Calculated properties

amorphous InGaZnO4 of low density (5.24 g/cm³), Zn atom (neighbours O at 1.84, 1.86, 2.07 and 2.13 Å; nearest metal Zn at 3.13 Å; 2.41 Å from the defect) at interstitial H (charge +1; as a hydroxyl; nearest metals Zn at 2.4 Å, Zn at 2.5 Å, In at 2.7 Å, Ga at 3.5 Å and In at 3.6 Å) by r²SCAN ΔSCF (remark: not checked against measurements; a learned potential made the glass; without the cell's charged background, about 0.2 eV higher per unit of positive charge) -> Zn 2p BE shift vs. mean Zn BE of the defect-free film -0.06 eV